First-principles data

At the HSE06 (partly with r²SCAN force constants) + T-matrix and Boltzmann transport level, a vacancy on Hf's site in monoclinic hafnium(IV) oxide (space group P21/c) (q = -4, without scattering by free carriers, defect density 1e20 cm^-3, a < b < c setting) (remark: the same calculation in r2SCAN missed its lab check on dopants that give free carriers; the defect's scattering is probably a little low; the change in the bonds probably reaches beyond the atoms calculated; the host's anharmonic force constants fit less well than usual; a lower structure may have been missed; this charge state may not be the stable one) shows a lattice thermal conductivity at 300 K (along a) of 8.58 W/(m K), a lattice thermal conductivity at 300 K (along b) of 9.27 W/(m K) and a lattice thermal conductivity at 300 K (perpendicular to a and b) of 7.58 W/(m K).
According to rev-vdW-DF2, free-standing 2H-MoSe2 monolayer with Pt at the Se site (remark: such values missed their lab check) has a transition level above valence band (0/-1) of 1.59 eV, a transition level below conduction band (0/-1) of -0.10 eV and a transition level relative to the vacuum level (0/-1) of -3.94 eV.